Crystal & Space group & System & Functional & Remark & Result & expt. \\
\hline
cubic BaO6PdSrZr & F-43m & - & DFT (LDA) & - & static dielectric constant 27 & - \\
cubic Mg2Si & - & under uniaxial strain of +2% in the [111] direction & vdW-DF3-opt2 & doubtful: the gap is so narrow that the bands may be crossed or inverted & calculated smallest direct gap 1.699 eV & unstrained Mg2Si (fluorite, Fm-3m): smallest direct gap 2.1 eV (Γ15 to Γ1 transition, from optical spectra) \\
tetragonal HfO3Sr & - & (001) biaxial strain, ε = +3% & DFT-PBEsol & - & volume 14 Å³/atom & - \\
orthorhombic CN6O & Pnma & under 8 GPa & r2SCAN+D3(BJ) & - & longest distance from N to its first shell of neighbours 1.386 Å; change in volume -23.81 % & - \\